Computed values

| crystal | symmetry | theory | result |
|---|---|---|---|
| Cd2 Hg1 S4 Zn1 | P3m1, trigonal | GGA-PBE | C13 38.75 GPa; C33 100.6 GPa; C44 16.19 GPa; ν (Hill average) 0.349; longitudinal wave velocity of the polycrystalline aggregate 3.924 km s⁻¹; polycrystalline transverse sound velocity 1.890 km s⁻¹ |
| Al1 N3 Sc1 Y1 | P3m1, trigonal | r²SCAN | C13 93.13 GPa; C33 296.1 GPa; C44 2.72 GPa |